{"formula": "gamma-InSe", "xc": "HSE06+D3(BJ)", "calculated smallest direct gap [eV]": 1.163, "measured": "smallest direct gap = 1.35 eV (rhombohedral)"}
{"formula": "BaAgSn", "sg": "P-6m2", "xc": "GGA-PBEsol", "bulk modulus [GPa]": 37}
{"formula": "ScGaSb2S6", "sg": "Pm", "xc": "DD-RSH-CAM", "calculated smallest direct gap [eV]": 1.697}
{"formula": "Sr2SbSnBi", "sg": "P21/m", "xc": "r²SCAN", "lowest optical phonon at the zone centre (negative if imaginary) [cm⁻¹]": 35.45}
{"formula": "ZrPdGe", "sg": "P-62m", "xc": "MS-PBEl", "density of states within about 0.2 eV of the Fermi level [states/eV per atom]": 0.392}
{"formula": "WRh2Cu", "sg": "Pmmm", "xc": "GGA-PBEsol", "bulk modulus [GPa]": 276}
{"formula": "Hf3CO2", "sg": "Immm", "xc": "CHGNet 0.3.0 (machine-learned potential)", "volume [Å³ per atom]": 12.5}
{"formula": "AgAlSe2", "sg": "P3m1", "case": "(0001) plane strained biaxially by -0.5%", "xc": "PET-OMat-S (machine-learned potential)", "energy relative to the unstrained cell [meV/atom]": 0.379, "mean in-plane stress, positive in tension [GPa]": -0.556}
{"formula": "CsRb2KS2", "sg": "P-4m2", "xc": "GGA-PBEsol", "remark": "without LO-TO splitting", "highest zone-center phonon [cm⁻¹]": 180}
{"formula": "Pb4Sn2S2Te3Se", "sg": "C2", "xc": "r2SCAN+SOC", "remark": "doubtful: it includes the strain energy of another functional's geometry", "energy of mixing from Pb2SnSSe2 and Pb2SnSTe2 in the Imm2 structure [meV/atom]": 6.416}
{"formula": "CsRb4F5", "sg": "C2/m", "xc": "GGA-PBEsol", "volume [Å³ per atom]": 22.9}
{"formula": "Gd4P3Sb", "sg": "Cmmm", "xc": "PET-OMat-S (machine-learned potential)", "shear modulus (Hill average) [GPa]": 42.27, "Young's modulus (Hill average) [GPa]": 105.9, "Poisson's ratio (Hill average)": 0.253, "longitudinal speed of sound in a polycrystal [km/s]": 4.297, "transverse speed of sound in a polycrystal [km/s]": 2.472, "elastic Debye temperature [K]": 278.4}
{"formula": "WC-type ZrSe", "xc": "rev-vdW-DF2", "density of states within about 0.4 eV of the Fermi level [states/eV per atom]": 0.204}
{"formula": "Nb5Ga", "sg": "P2/m", "xc": "HSE", "calculated band gap [eV]": 0.00}
{"formula": "CsAlTe2", "sg": "C2/c", "xc": "r2SCAN+rVV10", "hole mass (harmonic mean over directions) [m_e]": 0.840}
{"formula": "Sn3GeTe4", "sg": "Pm-3m", "xc": "r²SCAN", "volume [Å³ per atom]": 30.8}